Calculated properties

Formula & Case & Method & Theoretical energy gap [eV] \\
\hline
rhombohedral CsGeBr$_{3}$ & under biaxial strain of +2% in the (0001) plane, other dimensions fixed & GW (G₀W₀@PBE) & 3.0 \\